We ran r2SCAN on Au$_{3}$Sn$_{2}$Ge [Cmc2$_{1}$] and found that its partial DOS of Au 5d states at E$_{F}$ per eV and Au atom is 0.10, its partial DOS of Sn 5s states at E$_{F}$ per eV and Sn atom is 0.081, its partial DOS of Sn 5p states at E$_{F}$ per eV and Sn atom is 0.52, its partial DOS of Ge 4s states at E$_{F}$ per eV and Ge atom is 0.061 and its partial DOS of Ge 4p states at E$_{F}$ per eV and Ge atom is 0.51.